Computed values

1. ordered Ga0.75Al0.25P0.5Sb0.5 (space group P3m1, No. 156): PBEsol elastic constant C33 144.3 GPa, elastic constant C44 28.75 GPa, Poisson's ratio (Hill average) 0.265, Vickers hardness (empirical estimate) 5.286 GPa, longitudinal speed of sound in a polycrystal 4.866 km/s, transverse speed of sound in a polycrystal 2.751 km/s
2. MgPbP2 (space group I-42d, No. 122): PBEsol elastic constant C33 72.97 GPa, elastic constant C44 31.42 GPa, highest zone-centre vibration of the computed cell 354.5 cm⁻¹, Poisson's ratio (Hill average) 0.319, longitudinal speed of sound in a polycrystal 4.215 km/s, transverse speed of sound in a polycrystal 2.175 km/s
3. BaFeSi3 (space group I4mm, No. 107): PBEsol elastic constant C33 159.0 GPa, elastic constant C44 44.74 GPa, Poisson's ratio (Hill average) 0.311, longitudinal speed of sound in a polycrystal 5.414 km/s, transverse speed of sound in a polycrystal 2.836 km/s, elastic Debye temperature 361.4 K
4. LaTiPt2Zn (space group I-4m2, No. 119): PBEsol elastic constant C33 189.1 GPa, elastic constant C44 17.70 GPa, Poisson's ratio (Hill average) 0.441
5. Al4Ti3C6 (space group R-3m, No. 166): PBEsol elastic constant C33 380.8 GPa, elastic constant C44 129.0 GPa, Poisson's ratio (Hill average) 0.242
6. HfZr3Sb2P2 (space group P3m1): PBEsol elastic constant C33 209.3 GPa, elastic constant C44 122.3 GPa, Poisson's ratio (Hill average) 0.259, longitudinal speed of sound in a polycrystal 5.393 km/s, transverse speed of sound in a polycrystal 3.078 km/s, elastic Debye temperature 372.3 K
7. TaMoSi2C4 (space group P3m1): PBEsol elastic constant C33 468.3 GPa, elastic constant C44 39.97 GPa, Poisson's ratio (Hill average) 0.337, longitudinal speed of sound in a polycrystal 6.994 km/s, transverse speed of sound in a polycrystal 3.468 km/s, elastic Debye temperature 510.4 K
8. Ta8Nb (space group I4/mmm, No. 139): PBEsol elastic constant C33 286.0 GPa, elastic constant C44 69.25 GPa, Poisson's ratio (Hill average) 0.356, longitudinal speed of sound in a polycrystal 4.254 km/s, transverse speed of sound in a polycrystal 2.013 km/s, elastic Debye temperature 258.9 K
9. W2Mo5C7 (space group P-6m2, No. 187): HSE12s elastic constant C33 1030 GPa, elastic constant C44 317.8 GPa, Poisson's ratio (Hill average) 0.206
10. Y2Sc4Sn3O2 (space group I4/mmm, No. 139): PBEsol elastic constant C33 162.6 GPa, elastic constant C44 45.08 GPa, Poisson's ratio (Hill average) 0.246, longitudinal speed of sound in a polycrystal 5.447 km/s, transverse speed of sound in a polycrystal 3.159 km/s, elastic Debye temperature 381.4 K
11. MoRh3Al2 (space group P4/mmm, No. 123): r2SCAN elastic constant C33 366.5 GPa, elastic constant C44 158.4 GPa, Poisson's ratio (Hill average) 0.259, longitudinal speed of sound in a polycrystal 6.738 km/s, transverse speed of sound in a polycrystal 3.845 km/s, elastic Debye temperature 532.7 K
12. Sc2Ir3Ga (space group P-3m1, No. 164): PBEsol elastic constant C33 345.2 GPa, elastic constant C44 89.90 GPa, Poisson's ratio (Hill average) 0.296, longitudinal speed of sound in a polycrystal 4.970 km/s, transverse speed of sound in a polycrystal 2.675 km/s, elastic Debye temperature 358.5 K